Calculated properties

formula, symmetry, theory, formation energy referenced to the Fm-3m phases of Fe3Sn and Fe3Si [meV atom⁻¹], polycrystalline Poisson's ratio ν (Hill average), polycrystalline longitudinal sound velocity [km/s], "speed of sound (shear waves, polycrystal) [km/s]", elastic-constant Debye temperature TD [K]
Fe9Sn2Si, Immm, PBEsol, 14.68, 0.365, 5.194, 2.398, 349.6